Calculated properties

When cubic Na3PoF [Pm-3m, #221] is calculated with r2SCAN+rVV10, the formation energy is -1.77 eV/atom.

When trigonal Ta4Pt3Te6S8 [P-3, #147] is calculated with r²SCAN, the formation energy is -0.87 eV/atom.

When orthorhombic CaLuCuS3 [Pnma, #62] is calculated with r²SCAN, the formation energy is -1.87 eV/atom.

When tetragonal NaTi3ReRu2AlBi [I-4m2, #119] is calculated with r²SCAN, the formation energy is -0.58 eV/atom.

When YPd [P213] is calculated with r²SCAN, the formation energy is -0.75 eV/atom. Experiment gives YPd (phase not stated) a formation enthalpy of -190 kJ/mol, or -0.984 eV/atom (298 K, high temperature calorimetry).

We ran r²SCAN on orthorhombic Sr8Ca7PdO16 [Cmcm, #63] and found that its formation energy is -2.85 eV/atom.

When hexagonal Ca2PdC6 [P-6m2, #187] is calculated with r²SCAN, the formation energy is -0.16 eV/atom.

When orthorhombic Tl2TiO3 [Cmcm, #63] is calculated with r2SCANh, the formation energy is -2.00 eV/atom.